First-principles data

Task: estimate the DFT (PBEsol) result for BaSrPtGa [R3m] (remark: doubtful).
Answer: bulk resistivity at room temperature 59.2 μΩ cm

Task: estimate the HSE06 hybrid DFT result for MoRh2Zn [P4/mmm].
Answer: N(E) within ~0.2 eV of E_F 0.450 states/eV per atom, mean Fermi velocity ⟨v_F⟩ 6.913 10⁵ m/s, Hill shear modulus 118.4 GPa, modulus of elasticity (Hill average) 304.1 GPa, elastic stiffness c11 427.5 GPa and elastic stiffness c12 123.2 GPa

Q: What does SevenNet-0 (machine-learned potential) give for LiCaCO3F [P-6m2] (remark: without LO-TO splitting)?
A: The highest Γ-point phonon frequency is 1383 cm^-1.

Task: estimate the DFT (PBEsol) result for CuAgHgSiSeTe3 [P1] (on the lattice of NaAgHgSiSeTe3) (remark: without LO-TO splitting).
Answer: highest Γ-point phonon frequency 379 cm^-1

Q: What does DFT (PBEsol) give for KNaZnTe2 [I-4m2]?
A: The average electron effective mass is 0.14 m0.

Q: What does r²SCAN+rVV10 give for AgBO2 [C2/m] (remark: without LO-TO splitting)?
A: The highest Γ-point phonon frequency is 1244 cm^-1.

Q: What does HSE06 hybrid DFT give for PbZn4SeTe4 [R3m] (on the lattice of CdZn4SeTe4)?
A: The mean nearest-neighbour (NN) spacing is 2.606 Å and the average distance from the Pb site to its 4 nearest neighbors is 3.038 Å.

Task: estimate the MACE-MPA-0 (machine-learned potential) result for Y4OS3 [Cmmm].
Answer: bulk modulus B_0 97 GPa